Simulation summary

ωB97X-D3(BJ) gives an intermediate of the gas-phase ligand exchange Sc(MeCp)3 + Al(CH3)3 → Sc(MeCp)2(CH3) + Al(MeCp)(CH3)2 (singlet, with both the old and the new bonds) a Sc-C distance (bond that the reaction breaks) of 2.71 Å, a Sc-C Mayer bond order (bond that the reaction breaks) of 0.64, a Al-C distance (bond that the reaction breaks) of 2.09 Å, a Al-C Mayer bond order (bond that the reaction breaks) of 0.66, a Sc-C distance (bond that the reaction forms) of 2.45 Å and a Sc-C Mayer bond order (bond that the reaction forms) of 0.54.